DFT results

threefold-coordinated Ga with a dangling bond, bonded to two Sb and one O, near the interface of Al₂O₃ on the Ga-terminated GaSb(001) surface, 0.2 Å into the GaSb from interface 1, the upper cation-terminated (001) face of GaSb against Al2O3, total charge +1, reaction: Ga-H + H on an anion → bare Ga + H2 by HISS (remark: one path at one site in one model; the reactants have a lower arrangement; not checked against measurements) -> reactant-state energy relative to the separated neutral dangling bond, H₂ gas molecule and hole at the top of the GaSb valence band -0.45 eV